Simulation summary

Compound; Method; Remark; log10 of the upper-bound first-order rate constant (s⁻¹) in the high-pressure limit at 200 °C; log10 of the upper-bound first-order rate constant (s⁻¹) in the high-pressure limit at 300 °C; log10 of the upper-bound first-order rate constant (s⁻¹) in the high-pressure limit at 400 °C
the gas-phase reaction Mo(NtBu)2(NH2)2 → Mo(NtBu)2(NH2) + NH2; a collision-limit estimate on ωB97M-V//PBE0-D3(BJ); not checked against measurements; -19.5; -12.9; -8.2